[DFT (r2SCAN)] Ag2 Ge1 Hg1 S4 (space group I-42m): nearest-neighbour bond length d(Ge–S) = 2.24 Å, nearest-neighbour bond length d(Ag–S) = 2.54 Å, nearest-neighbour bond length d(Hg–S) = 2.59 Å
[r2SCAN + SOC] Au2 Cu1 In1 O6 (space group C2/c), CB electrons (remark: The undoped crystal's own electrons and holes change the coefficient by 10 μV/K or more up to 10¹⁸ per cm³ at 600 K and up to 10²⁰ at 900 K, and the second set's often at heavier doping and lower temperature too. Those values hang on the gap, and on giving electrons and holes the same relaxation time. r2SCAN usually makes a gap too narrow. HSE06 gives these bands a gap of 1.81 eV): Seebeck coefficient at 300 K and a carrier concentration of 1e+18 cm⁻³ = -677 μV K⁻¹, Seebeck coefficient at 300 K and a carrier concentration of 1e+19 cm⁻³ = -479 μV K⁻¹, Seebeck coefficient at 300 K and a carrier concentration of 1e+20 cm⁻³ = -281 μV K⁻¹, Seebeck coefficient at 300 K and a carrier concentration of 1e+21 cm⁻³ = -88 μV K⁻¹
[r2SCAN+rVV10] F1 Pt1 Se2 (space group P-1) (remark: without LO-TO splitting): highest optical phonon frequency at Γ = 475 cm-1
[r2SCAN and HSE06] Cr1 In3 Mg2 S8 (space group R-3m): optical dielectric constant = 5.75, ionic permittivity = 5.05, refractive index n = 2.40, optical birefringence = 0.074, electronic zero-frequency reflectivity R(0) = 0.169, electronic dipole polarizability = 44.2 Å³ per formula unit
[r2SCAN+rVV10] diaboleite (Pb2Cu(OH)4Cl2): rms atomic displacement of lead per Cartesian direction at 0 K = 0.037 Å, rms atomic displacement of copper per Cartesian direction at 0 K = 0.045 Å, rms atomic displacement of oxygen per Cartesian direction at 0 K = 0.063 Å, rms atomic displacement of hydrogen per Cartesian direction at 0 K = 0.141 Å, rms atomic displacement of chlorine per Cartesian direction at 0 K = 0.065 Å
[DFT (r2SCAN)] brownmillerite Ba2In2O5: Raman shift of the strongest line = 590 cm-1, percentage of the total Raman spectral area in the strongest line = 54, Raman scattering efficiency S of the strongest mode = 460 ×10⁻⁹ per cm per sr, total Raman efficiency S_tot = 850 ×10⁻⁹ per cm per sr, average ion-clamped dielectric constant = 4.16
[r2SCAN + SOC] LaY3O6 (space group C2), holes (remark: The holes are so heavy that they may hop rather than move in bands, which the calculation assumes): Seebeck coefficient at 900 K and a carrier concentration of 1e+18 cm⁻³ = 811 μV K⁻¹, Seebeck coefficient at 900 K and a carrier concentration of 1e+19 cm⁻³ = 613 μV K⁻¹, Seebeck coefficient at 900 K and a carrier concentration of 1e+20 cm⁻³ = 415 μV K⁻¹, Seebeck coefficient at 900 K and a carrier concentration of 1e+21 cm⁻³ = 219 μV K⁻¹
[DFT (r2SCAN)] Ca3 Pd2 (space group R-3): nearest-neighbour Pd–Pd distance = 2.85 Å, nearest-neighbour bond length d(Ca–Pd) = 2.92 Å